{"compound": "amorphous SiO2 with 4.1 OH/nm²", "system": "reaction O-H* + Hf(NMe2)4 → O-Hf(NMe2)3* + HNMe2 (Hf(NMe2)4 = tetrakis(dimethylamido)hafnium) at a full inhibitor layer of tris(dimethylamino)(methyl)silane (bound by SiMe(NMe2)3 + H* → SiC5H15N2* + C2H7N; 1.4 per nm²), 1.45 nm² periodic slab, gas held at 10 Pa", "method": "transition-state theory on optB88-vdW//r2SCAN+rVV10", "remark": "not checked against measurements; one patch of a glass that a learned potential made; the slab has a lower form; with estimated vibrations", "log10 of the net rate per site in s⁻¹ at 150 °C, for this reaction in the absence of competing ones": 0.5, "log10 of the net rate per site in s⁻¹ at 250 °C, for this reaction in the absence of competing ones": -0.7, "log10 of the net rate per site in s⁻¹ at 350 °C, for this reaction in the absence of competing ones": -1.5}